Simulation summary

trigonal CsYNiCl6 (space group P312, No. 149) by r²SCAN+U+rVV10 → effective mass of conduction electrons within the a–b plane 27 m_e
rhombohedral Sr2LaCu9 (space group R-3m, No. 166) by r2SCAN → Drude plasma frequency 3.36 eV, rms electron group velocity at EF 3.68 ×10⁵ m/s, ρλ 18.0 ×10⁻¹⁶ Ω m², smallest principal plasma frequency 3.21 eV, ωp,max 3.64 eV, ρλ along the most favorable axis 17.0 ×10⁻¹⁶ Ω m²